Within PBEsol, TaWN2 [Amm2] (on the lattice of TaNbN2) is found to have a density of electronic states g(E) within roughly 0.4 eV on either side of the Fermi level of 0.394 states/eV per atom.

In4SbAlN6 [P3m1] was studied in PBEsol, where its density of electronic states g(E) within roughly 0.4 eV on either side of the Fermi level equals 0.152 states/eV per atom.

YInGaSb3 [C2/m] was studied in PBEsol, where its density of electronic states g(E) within roughly 0.4 eV on either side of the Fermi level equals 0.506 states/eV per atom.

TiMo2Ni9 [R3m] (-0.5% uniaxial strain along [0001]) was studied in PBE, where its density of electronic states g(E) within roughly 0.4 eV on either side of the Fermi level equals 0.887 states/eV per atom.

Within PBEsol, MnFe7B4 [Cmm2] is found to have a density of electronic states g(E) within roughly 0.4 eV on either side of the Fermi level of 0.933 states/eV per atom, a spin polarization ratio near the Fermi energy of 1.97 % and a largest local spin magnetic moment μ_spin of 1.721 μ_B.

Within LDA, ordered Ta0.5Nb0.5C [P3m1] is found to have a density of electronic states g(E) within roughly 0.4 eV on either side of the Fermi level of 0.329 states/eV per atom.

Within BLYP, Fe2CoCu [P4/mmm] is found to have a density of electronic states g(E) within roughly 0.4 eV on either side of the Fermi level of 0.818 states/eV per atom, a spin polarization ratio near the Fermi energy of -26.90 % and a largest local spin magnetic moment μ_spin of 2.528 μ_B.

pyrite IrO2 was studied in SCAN, where its density of electronic states g(E) within roughly 0.4 eV on either side of the Fermi level equals 0.612 states/eV per atom.

Hf5NbC6 [C2/m] (-1.2% biaxial strain in the (001) plane) was studied in PBE, where its density of electronic states g(E) within roughly 0.4 eV on either side of the Fermi level equals 0.188 states/eV per atom, its E(ε) − E(0) equals 6.411 meV per atom and its direction-averaged in-plane stress σip (positive for tension) equals -7.018 GPa.

Within PBE, ordered PdGe0.125Si0.875 [Pm] (on the lattice of Ni8GeSi7) is found to have a density of electronic states g(E) within roughly 0.4 eV on either side of the Fermi level of 0.207 states/eV per atom.

Within PBE, CrTiNbN3 [P3m1] (-3% biaxial strain in the (0001) plane, other dimensions held) (remark: doubtful) is found to have a density of electronic states g(E) within roughly 0.4 eV on either side of the Fermi level of 0.431 states/eV per atom, a largest local spin magnetic moment μ_spin of 2.246 μ_B and an E(ε) − E(0) of 38.68 meV per atom.

HfZr2NbSe8 [R3m] (at 4 GPa) was studied in PBE, where its density of electronic states g(E) within roughly 0.4 eV on either side of the Fermi level equals 0.413 states/eV per atom.